First-principles data

formula; case; functional; shortest N–B bond length at the defect [Å]
2H-AlN; complex of a N interstitial and a B substitutional on Al, charge state -1, Cs symmetry; HSE06 at r²SCAN's lattice; 1.470